Computed values

According to r²SCAN ΔSCF, an O atom (neighbours Zn at 1.90 Å (which has 4 O), Zn at 1.98 Å (4 O), Zn at 2.01 Å (4 O), Zn at 2.04 Å (4 O); 2.97 Å from the defect) at an O vacancy holding one H (charge +1; as H on metal; the missing O was bonded to 2 In and 2 Zn; nearest metals In at 1.9 Å, In at 2.4 Å, Zn at 2.8 Å, Zn at 2.8 Å and Zn at 3.0 Å) in melt-quenched amorphous InGaZnO4 (quench rate 270 K/ps) (remark: not checked against measurements; a learned potential made the glass; without the cell's charged background, about 0.2 eV higher per unit of positive charge) has an O 1s core-level binding energy shift relative to the O average in the defect-free film of 0.75 eV.